Simulation summary

With r²SCAN, we obtain for Ba3MoO6 (space group P21/c) a conduction-band density-of-states effective mass of 1.2 m0, a NC (300 K) of 3.2e+19 cm^-3, a gap to the next-higher conduction band of 0.00 eV, a valence-band hole effective mass of 4.9 m0, a valence band DOS mass of 9.8 m0 and a valence band effective density of states Nv at room temperature of 7.7e+20 cm^-3. With r2SCAN+rVV10, we obtain for C10H5IO3 (space group P-1) a conduction-band density-of-states effective mass of 13 m0, a NC (300 K) of 1.2e+21 cm^-3, a gap to the next-higher conduction band of 0.00 eV, a valence-band hole effective mass of 3.6 m0, a valence band DOS mass of 6.6 m0 and a valence band effective density of states Nv at room temperature of 4.3e+20 cm^-3. Calculations on double perovskite Ba2CoWO6 with r2SCAN+U yield a conduction-band density-of-states effective mass of 2.3 m0, a NC (300 K) of 8.9e+19 cm^-3, an energy difference from the first conduction band to the next with the same spin of 0.58 eV, a valence-band hole effective mass of 5.7 m0, a valence band DOS mass of 9.7 m0 and a valence band effective density of states Nv at room temperature of 7.5e+20 cm^-3. With r²SCAN, we obtain for InHfSbO6 (space group P-31c) a conduction-band density-of-states effective mass of 0.33 m0, a NC (300 K) of 4.8e+18 cm^-3, a gap to the next-higher conduction band of 1.35 eV, a valence-band hole effective mass of 4.6 m0, a valence band DOS mass of 17 m0 and a valence band effective density of states Nv at room temperature of 1.7e+21 cm^-3. Calculations on Rb3SrHg2F9 (space group P-3m1) with r²SCAN yield a conduction-band density-of-states effective mass of 0.56 m0, a NC (300 K) of 1e+19 cm^-3, a gap to the next-higher conduction band of 2.31 eV, a valence-band hole effective mass of 2.0 m0, a valence band DOS mass of 10 m0 and a valence band effective density of states Nv at room temperature of 8e+20 cm^-3. With r2SCAN+U+rVV10, we obtain for Rb3NaCo2Cl8 (space group P-3m1) a conduction-band density-of-states effective mass of 8.9 m0, a NC (300 K) of 6.7e+20 cm^-3, an energy difference from the first conduction band to the next with the same spin of 0.04 eV, a valence-band hole effective mass of 24 m0, a valence band DOS mass of 14 m0 and a valence band effective density of states Nv at room temperature of 1.3e+21 cm^-3. With r2SCAN+rVV10, we obtain for CH4FMgNa3O7P2 (space group P21/m) a conduction-band density-of-states effective mass of 0.53 m0, a NC (300 K) of 9.7e+18 cm^-3, a gap to the next-higher conduction band of 1.94 eV, a valence-band hole effective mass of 11 m0, a valence band DOS mass of 11 m0 and a valence band effective density of states Nv at room temperature of 9.5e+20 cm^-3. Calculations on HgBeS2 (space group Pmn21) with r²SCAN yield a conduction-band density-of-states effective mass of 0.26 m0, a NC (300 K) of 3.3e+18 cm^-3, a gap to the next-higher conduction band of 0.54 eV, a valence-band hole effective mass of 0.92 m0, a valence band DOS mass of 1.7 m0 and a valence band effective density of states Nv at room temperature of 5.4e+19 cm^-3. Calculations on Ba2IrF8 (space group C2/m) with r²SCAN yield a conduction-band density-of-states effective mass of 21 m0, a NC (300 K) of 2.4e+21 cm^-3, an energy difference from the first conduction band to the next with the same spin of 2.31 eV, a valence band DOS mass of 28 m0, a valence band effective density of states Nv at room temperature of 3.8e+21 cm^-3 and a ΔE to next VB (same spin) of 0.29 eV. With r2SCAN+U, we obtain for Fe3OF5 (space group C2/m) a conduction-band density-of-states effective mass of 22 m0, a NC (300 K) of 2.7e+21 cm^-3, an energy difference from the first conduction band to the next with the same spin of 0.07 eV, an E_CBM(opposite spin) − E_CBM of 1.93 eV, a valence band DOS mass of 26 m0 and a valence band effective density of states Nv at room temperature of 3.2e+21 cm^-3. With r2SCAN+rVV10, we obtain for C30H12F6N2O2S4 (space group P-1) a conduction-band density-of-states effective mass of 6.2 m0, a NC (300 K) of 3.9e+20 cm^-3, a gap to the next-higher conduction band of 0.95 eV, a valence-band hole effective mass of 14 m0, a valence band DOS mass of 12 m0 and a valence band effective density of states Nv at room temperature of 1.1e+21 cm^-3. Calculations on Sr2InIO6 (space group C2/m) with r²SCAN yield a conduction-band density-of-states effective mass of 0.44 m0, a NC (300 K) of 7.2e+18 cm^-3, a gap to the next-higher conduction band of 2.06 eV, a valence-band hole effective mass of 0.91 m0, a valence band DOS mass of 3.3 m0 and a valence band effective density of states Nv at room temperature of 1.5e+20 cm^-3.